Simulation summary

Crystal  Symmetry  System  Method  Remark  Substitution energy [eV]
beta-GaSe  P63/mmc  Ge substituting for Ga, 1 in 16  PBE+D3(BJ)  doubtful  1.49
WMo3S8  Pmm2  Re substituting for Mo (site 3 of 3), 1 in 6  PBE+D3(BJ)  -  1.89
Ga₅AlP₃As₃  Pm  substitutional Si impurity at the As site (Si_As) (site 2 of 3), 1 in 6  WC  doubtful: it includes the strain energy of another functional's geometry  1.60
ordered Sn₀.₅Si₀.₅O₂  P-42₁m  substitutional In impurity at the Sn site (In_Sn), 1 in 4  DFT (PBEsol)  doubtful  1.86
InN  F-43m  Ge substituting for N, 1 in 16  vdW-DF-C09  doubtful: it includes the strain energy of another functional's geometry  2.94
MgAlB₄  Immm  substitutional Cd impurity at the Al site (Cd_Al), 1 in 4  DFT (PBEsol)  -  2.16
InGaPAs  R3m  S substituting for P, 1 in 7  DFT (PBE)  doubtful  0.07
zirconium ruthenium phosphide  Pnma  substitutional S impurity at the P site (S_P), 1 in 8  PET-MAD-S 1.6 (machine-learned potential)  -  0.66
ordered W₀.₇₅Mo₀.₂₅Se₂  Pmm2  substitutional Cl impurity at the Se site (Cl_Se) (site 3 of 4), 1 in 16  PBE+D3(BJ)  -  1.02
YScN2  P4/mmm  O substituting for N (next to 4 Sc and 2 Y), 1 in 16  DFT (PBE)  doubtful: it includes the strain energy of another functional's geometry  -3.19
TiNiSi₂  Pmmm  substitutional Fe impurity at the Ni site (Fe_Ni), 1 in 8  PET-OMat-S (machine-learned potential)  -  0.48
TaWS₃Se  P3m1  substitutional Bi impurity at the Se site (Bi_Se) (next to 3 W), 1 in 6  PET-OMat-S (machine-learned potential)  doubtful: it includes the strain energy of another functional's geometry  1.81
InGaAl₃As₅  R3m  substitutional Zn impurity at the Al site (Zn_Al) (site 3 of 3), 1 in 12  DFT (PBE)  -  1.02
zinc-blende indium phosphide  -  substitutional As impurity at the P site (As_P), 1 in 16  DFT (PBE)  -  0.02
Mg₆AgIn  P4/mmm  substitutional Li impurity at the Mg site (Li_Mg) (next to 4 In and 8 Mg), 1 in 24  DFT (PBE)  -  -0.27
ScAl2N3  P-3m1  S substituting for N (next to 1 Al and 4 Sc), 1 in 18  BLYP  doubtful: it includes the strain energy of another functional's geometry  3.75